{"formula": "a-InGaZnO (In:Ga:Zn = 4:1:1)", "case": "In atom (with a share of the trapped electrons; neighbours O at 2.12, 2.32, 2.41, 2.41, 2.53 and 2.64 Å; nearest metal In at 2.87 Å; 2.83 Å from the defect) at interstitial H (charge -1; as a hydroxyl; nearest metals In at 2.5 Å, In at 2.5 Å, Zn at 2.5 Å, In at 2.8 Å and In at 3.0 Å)", "xc": "r²SCAN", "remark": "such values missed their lab check, which had only other elements; a learned potential made the glass; metals trap two of the electrons, and in HSE06 such forms are almost never as stable as charge +1; includes a lasting rearrangement of the glass", "¹¹⁵In quadrupole coupling C_Q (eQV_zz/h) [MHz]": -353, "electric-field-gradient (EFG) asymmetry η": 0.23}
{"formula": "amorphous In-Ga-Zn oxide (In:Ga:Zn = 5:1:6)", "case": "In atom (bonded to 6 O; 3.99 Å from the defect) at an O vacancy holding one H (charge -1; as H on metal; the missing O was bonded to 2 In and 2 Zn; nearest metals Zn at 1.8 Å, In at 1.9 Å, In at 1.9 Å, Zn at 2.5 Å and Zn at 3.1 Å)", "xc": "HSE06 on r²SCAN geometries", "remark": "such values missed their lab check, which had only other elements; a learned potential made the glass; the structure isn't a minimum in HSE06; metals trap two of the electrons, and in HSE06 such forms are almost never as stable as charge +1", "¹¹⁵In quadrupole coupling C_Q (eQV_zz/h) [MHz]": -155}
{"formula": "a-InGaZnO₄ (cooling rate 270 K/ps)", "case": "In atom (neighbours O at 2.03, 2.07, 2.15, 2.22 and 2.27 Å; nearest metal Ga at 3.01 Å; 2.2 Å from the defect) at an O vacancy (charge +2; the missing O was bonded to 1 In, 1 Ga and 1 Zn; nearest metals Zn at 1.9 Å, In at 2.2 Å, Zn at 2.5 Å, Ga at 3.1 Å and Zn at 3.4 Å)", "xc": "r²SCAN", "remark": "such values missed their lab check, which had only other elements; a learned potential made the glass; includes a lasting rearrangement of the glass; the sign means little, as η is near 1", "¹¹⁵In quadrupole coupling C_Q (eQV_zz/h) [MHz]": 274, "electric-field-gradient (EFG) asymmetry η": 0.99}
{"formula": "a-InGaZnO (In:Ga:Zn = 2:1:3)", "case": "In atom (bonded to 5 O; to 6 O without the defect; 2.54 Å from the defect) at an O vacancy (charge +2; the missing O was bonded to 1 In and 3 Zn; nearest metals Zn at 1.9 Å, Zn at 2.1 Å, In at 2.5 Å, Zn at 2.6 Å and Zn at 3.1 Å)", "xc": "r²SCAN", "remark": "such values missed their lab check, which had only other elements; a learned potential made the glass", "¹¹⁵In quadrupole coupling C_Q (eQV_zz/h) [MHz]": -90, "electric-field-gradient (EFG) asymmetry η": 0.34}
{"formula": "amorphous In-Zn oxide (In:Zn = 5:1)", "case": "In atom (bonded to 5 O; 3.78 Å from the defect) at an O vacancy (charge 0; the missing O was bonded to 3 In; nearest metals In at 1.6 Å, In at 1.9 Å, In at 2.1 Å, In at 3.6 Å and In at 3.6 Å)", "xc": "HSE06 on r²SCAN geometries", "remark": "such values missed their lab check, which had only other elements; a learned potential made the glass", "¹¹⁵In quadrupole coupling C_Q (eQV_zz/h) [MHz]": 242}
{"formula": "amorphous In-Ga mixed oxide with a molar In-to-Ga ratio of 1:1", "case": "In atom (neighbours O at 2.07, 2.07, 2.10 and 2.19 Å; H at 1.90 Å; nearest metal Ga at 3.29 Å; 1.9 Å from the defect) at an O vacancy holding two H (charge 0; as two H on metals; the missing O was bonded to 3 In and 1 Ga; nearest metals In at 1.9 Å, In at 2.1 Å, Ga at 2.4 Å, In at 2.5 Å and In at 3.9 Å)", "xc": "HSE06 on r²SCAN geometries", "remark": "such values missed their lab check, which had only other elements; a learned potential made the glass; the sign means little, as η is near 1", "¹¹⁵In quadrupole coupling C_Q (eQV_zz/h) [MHz]": -181, "electric-field-gradient (EFG) asymmetry η": 0.94}
{"formula": "a-InGaZnO (In:Ga:Zn = 2:1:2)", "case": "In atom (bonded to 6 O at 2.10 to 2.58 Å), undefected host, quenched structure no. 6", "xc": "HSE06 on r²SCAN geometries", "remark": "such values missed their lab check, which had only other elements; a learned potential made the glass", "¹¹⁵In quadrupole coupling C_Q (eQV_zz/h) [MHz]": 165}
{"formula": "amorphous In-Ga oxide (In:Ga = 2:1)", "case": "In atom (bonded to 6 O at 2.10 to 2.33 Å), defect-free, quenched sample 6", "xc": "HSE06 on r²SCAN geometries", "remark": "such values missed their lab check, which had only other elements; a learned potential made the glass", "¹¹⁵In quadrupole coupling C_Q (eQV_zz/h) [MHz]": 151}
{"formula": "amorphous In-Ga mixed oxide with a molar In-to-Ga ratio of 3:1", "case": "In atom (bonded to 5 O at 2.09 to 2.23 Å), undefected host, quenched structure no. 6", "xc": "r²SCAN", "remark": "such values missed their lab check, which had only other elements; a learned potential made the glass", "¹¹⁵In quadrupole coupling C_Q (eQV_zz/h) [MHz]": 171, "electric-field-gradient (EFG) asymmetry η": 0.68}
{"formula": "a-InGaZnO (In:Ga:Zn = 3:1:1)", "case": "In atom (bonded to 6 O; 3.68 Å from the defect) at an O vacancy (charge 0; the missing O was bonded to 2 In and 2 Zn; nearest metals Zn at 1.4 Å, Zn at 1.5 Å, In at 2.4 Å, In at 2.6 Å and Zn at 3.6 Å)", "xc": "HSE06 on r²SCAN geometries", "remark": "such values missed their lab check, which had only other elements; a learned potential made the glass", "¹¹⁵In quadrupole coupling C_Q (eQV_zz/h) [MHz]": 181}
{"formula": "amorphous In-Zn mixed oxide with a molar In-to-Zn ratio of 1:1", "case": "In atom (bonded to 6 O at 2.11 to 2.40 Å), undefected host, quenched structure no. 5", "xc": "HSE06 on r²SCAN geometries", "remark": "such values missed their lab check, which had only other elements; a learned potential made the glass", "¹¹⁵In quadrupole coupling C_Q (eQV_zz/h) [MHz]": -218}
{"formula": "a-InGaZnO (In:Ga:Zn = 3:1:2)", "case": "In atom (bonded to 6 O; 3.62 Å from the defect) (the higher in coupling of 2 such) at interstitial H (charge -1; as H on metal; nearest metals Ga at 1.7 Å, In at 1.9 Å, In at 2.3 Å, Zn at 3.2 Å and Ga at 3.5 Å)", "xc": "r²SCAN", "remark": "such values missed their lab check, which had only other elements; a learned potential made the glass; usually not the lowest form at this charge", "¹¹⁵In quadrupole coupling C_Q (eQV_zz/h) [MHz]": -128, "electric-field-gradient (EFG) asymmetry η": 0.11}
{"formula": "amorphous In-Ga-Zn oxide (In:Ga:Zn = 1:1:2)", "case": "In atom (bonded to 6 O; 3.74 Å from the defect) at an O vacancy (charge 0; the missing O was bonded to 1 In, 1 Ga and 2 Zn; nearest metals Zn at 1.8 Å, In at 1.9 Å, Zn at 1.9 Å, Ga at 2.5 Å and Zn at 3.4 Å)", "xc": "r²SCAN", "remark": "such values missed their lab check, which had only other elements; a learned potential made the glass", "¹¹⁵In quadrupole coupling C_Q (eQV_zz/h) [MHz]": 159, "electric-field-gradient (EFG) asymmetry η": 0.34}
{"formula": "a-InGaZnO (In:Ga:Zn = 1:4:1)", "case": "In atom (bonded to 4 O at 2.05 to 2.11 Å), undefected host, quenched structure no. 8", "xc": "r²SCAN", "remark": "such values missed their lab check, which had only other elements; a learned potential made the glass", "¹¹⁵In quadrupole coupling C_Q (eQV_zz/h) [MHz]": 221, "electric-field-gradient (EFG) asymmetry η": 0.71}
{"formula": "a-InGaZnO (In:Ga:Zn = 2:3:1)", "case": "In atom (bonded to 5 O; 3.53 Å from the defect) at an O vacancy holding two H (charge +2; as one H on metal and a hydroxyl; the missing O was bonded to 2 In and 1 Ga; nearest metals Ga at 1.8 Å, In at 2.1 Å, In at 2.5 Å, Ga at 2.9 Å and Zn at 3.1 Å)", "xc": "HSE06 on r²SCAN geometries", "remark": "such values missed their lab check, which had only other elements; a learned potential made the glass", "¹¹⁵In quadrupole coupling C_Q (eQV_zz/h) [MHz]": 324}
{"formula": "amorphous In-Ga mixed oxide with a molar In-to-Ga ratio of 1:5", "case": "In atom (bonded to 6 O at 2.11 to 2.35 Å), undefected host, quenched structure no. 4", "xc": "HSE06 on r²SCAN geometries", "remark": "such values missed their lab check, which had only other elements; a learned potential made the glass", "¹¹⁵In quadrupole coupling C_Q (eQV_zz/h) [MHz]": 185}
{"formula": "a-InGaZnO (In:Ga:Zn = 5:1:3)", "case": "In atom (bonded to 5 O; 2.94 Å from the defect) at interstitial H (charge +1; as a hydroxyl; nearest metals In at 2.5 Å, Ga at 2.5 Å, Zn at 2.9 Å, In at 2.9 Å and In at 3.1 Å)", "xc": "HSE06 on r²SCAN geometries", "remark": "such values missed their lab check, which had only other elements; a learned potential made the glass; includes a lasting rearrangement of the glass", "¹¹⁵In quadrupole coupling C_Q (eQV_zz/h) [MHz]": -316}
{"formula": "amorphous In-Zn mixed oxide with a molar In-to-Zn ratio of 2:1", "case": "In atom (bonded to 5 O; 3.37 Å from the defect) at an O vacancy holding one H (charge -1; as H on metal; the missing O was bonded to 3 In; nearest metals In at 1.7 Å, In at 1.9 Å, In at 2.2 Å, In at 3.3 Å and In at 3.7 Å)", "xc": "HSE06 on r²SCAN geometries", "remark": "such values missed their lab check, which had only other elements; a learned potential made the glass; it may ionize in a larger cell; metals trap two of the electrons, and in HSE06 such forms are almost never as stable as charge +1; the sign means little, as η is near 1", "¹¹⁵In quadrupole coupling C_Q (eQV_zz/h) [MHz]": -229}
{"formula": "a-InGaZnO (In:Ga:Zn = 3:2:1)", "case": "In atom (bonded to 6 O; 2.31 Å from the defect) at an O vacancy (charge +2; the missing O was bonded to 3 In and 1 Zn; nearest metals In at 2.3 Å, In at 2.3 Å, Zn at 2.5 Å, In at 2.5 Å and Ga at 3.4 Å)", "xc": "LAK on r²SCAN geometries", "remark": "such values missed their lab check, which had only other elements; a learned potential made the glass; includes a lasting rearrangement of the glass", "¹¹⁵In quadrupole coupling C_Q (eQV_zz/h) [MHz]": -222}
{"formula": "amorphous In-Ga-Zn oxide (In:Ga:Zn = 10:1:1)", "case": "In atom (bonded to 6 O and 1 H; to 6 O without the defect; 1.92 Å from the defect) at interstitial H (charge -1; as H on metal; nearest metals Zn at 1.8 Å, In at 1.9 Å, In at 2.9 Å, In at 3.3 Å and In at 3.4 Å)", "xc": "HSE06 on r²SCAN geometries", "remark": "such values missed their lab check, which had only other elements; a learned potential made the glass; the structure isn't a minimum in HSE06; usually not the lowest form at this charge", "¹¹⁵In quadrupole coupling C_Q (eQV_zz/h) [MHz]": 187}
{"formula": "amorphous In2O3", "case": "In atom (bonded to 6 O; 3.80 Å from the defect) at an O vacancy (charge 0; the missing O was bonded to 4 In; nearest metals In at 1.7 Å, In at 2.2 Å, In at 2.3 Å, In at 2.6 Å and In at 3.8 Å)", "xc": "HSE06 on r²SCAN geometries", "remark": "such values missed their lab check, which had only other elements; a learned potential made the glass; it may ionize in a larger cell; includes a lasting rearrangement of the glass", "¹¹⁵In quadrupole coupling C_Q (eQV_zz/h) [MHz]": 165}
{"formula": "a-InGaZnO (In:Ga:Zn = 1:3:2)", "case": "In atom (bonded to 5 O; 2.54 Å from the defect) at interstitial H (charge +1; as a hydroxyl; nearest metals Ga at 2.4 Å, In at 2.5 Å, In at 2.5 Å, Zn at 2.7 Å and Ga at 2.9 Å)", "xc": "r²SCAN", "remark": "such values missed their lab check, which had only other elements; a learned potential made the glass", "¹¹⁵In quadrupole coupling C_Q (eQV_zz/h) [MHz]": -249, "electric-field-gradient (EFG) asymmetry η": 0.80}
{"formula": "a-InGaZnO (In:Ga:Zn = 2:1:1)", "case": "In atom (bonded to 6 O; 3.91 Å from the defect) at interstitial H (charge +1; as a hydroxyl; nearest metals Zn at 2.5 Å, In at 2.6 Å, Zn at 2.7 Å, Ga at 2.9 Å and Zn at 2.9 Å)", "xc": "r²SCAN", "remark": "such values missed their lab check, which had only other elements; a learned potential made the glass; includes a lasting rearrangement of the glass", "¹¹⁵In quadrupole coupling C_Q (eQV_zz/h) [MHz]": -305, "electric-field-gradient (EFG) asymmetry η": 0.52}
{"formula": "amorphous In-Ga mixed oxide with a molar In-to-Ga ratio of 1:2", "case": "In atom (bonded to 6 O; 3.93 Å from the defect) at an O vacancy (charge 0; the missing O was bonded to 2 In and 1 Ga; nearest metals In at 1.6 Å, Ga at 1.8 Å, In at 2.7 Å, Ga at 3.0 Å and Ga at 3.3 Å)", "xc": "LAK on r²SCAN geometries", "remark": "such values missed their lab check, which had only other elements; a learned potential made the glass", "¹¹⁵In quadrupole coupling C_Q (eQV_zz/h) [MHz]": -179}
{"formula": "amorphous In-Ga-Zn oxide (In:Ga:Zn = 1:2:1)", "case": "In atom (bonded to 5 O; 2.95 Å from the defect) at interstitial H (charge +1; as a hydroxyl; nearest metals Ga at 2.3 Å, Ga at 2.4 Å, In at 2.8 Å, Ga at 2.9 Å and In at 3.0 Å)", "xc": "r²SCAN", "remark": "such values missed their lab check, which had only other elements; a learned potential made the glass; includes a lasting rearrangement of the glass", "¹¹⁵In quadrupole coupling C_Q (eQV_zz/h) [MHz]": -251, "electric-field-gradient (EFG) asymmetry η": 0.63}